Within r2SCAN+rVV10, CuNiV2O7 in Cc is found to have an electron band mass of 4.40 m_e. Cd$_{2}$ZnBe$_{3}$Se$_{3}$Te$_{3}$ in P31m, #157 was studied in HSE, where its theoretical band gap equals 2.3 eV. A (010)-cut slab of MnB$_{4}$ (approx. thickness 11 Å, Ga instead of the outermost B) was studied in HSE, where its spin polarization around the Fermi energy equals -44.64 % and its highest spin magnetic moment among all atomic sites equals 1.053 μB. Neutral Na on the Tl site in TlNaS$_{3}$ in Cm, #8 (30-atom supercell) was studied in optPBE-vdW, where its theoretical largest gap near E$_{F}$ equals 1.321 eV and its theoretical highest occupied to lowest unoccupied eigenvalue gap equals 1.321 eV. HfNiAs$_{2}$ (1 0 0) in P4/nmm, #129 (t$_{film}$ = 3.8 Å) was studied in r2SCAN+rVV10, where its work function φ equals 5.4 eV. Within HSE, Ga$_{4}$Ni$_{2}$Ca$_{3}$ (0 1 0) in C2/m, #12 (t$_{film}$ = 4.3 Å) is found to have a work function φ of 2.9 eV. Within GGA-PBEsol, a neutral Mo vacancy defect (site 1 of 4) in ordered W$_{0.125}$Mo$_{0.875}$ in P4/mmm, #123 (supercell size: 32 atoms, chemical potential limit: W-rich) (remark: doubtful) is found to have a ΔE$_{f}$ of 2.9 eV. Within mBEEF, a Ru-for-Sn substitution in ilmenite-type SnCaO$_{3}$ (1 out of 8) is found to have a net spin magnetisation per cell of 2 μB and a highest spin magnetic moment among all atomic sites of 1.567 μB. An Ag-for-In substitution (site 1 of 3) in Sn$_{3}$In$_{5}$ in P4/mmm, #123 (1 out of 20) was studied in LDA (remark: doubtful), where its density of states N(E) averaged over approximately E$_{F}$ ± 0.4 eV equals 0.455 states/eV per atom. InPdPtZr (1 1 0) in F$\bar{4}$3m, #216 (t$_{film}$ = 9.3 Å) was studied in HSE, where its density of states N(E) averaged over approximately E$_{F}$ ± 0.2 eV equals 0.472 states/eV per atom. Within HSE, neutral Pt on the Y site in Pd$_{2}$PtY$_{3}$Mg$_{3}$ in P31m, #157 (54-atom supercell, referenced to the pure elements) (remark: doubtful: it includes the strain energy of another functional's geometry) is found to have a ΔE$_{f}$ of 0.9 eV. Within r2SCAN+SOC, the (100) surface of YRh3P in I4mm (5.9 Å film) (remark: doubtful: it includes the strain energy of another functional's geometry) is found to have a surface formation energy of 1.8 J/m^2.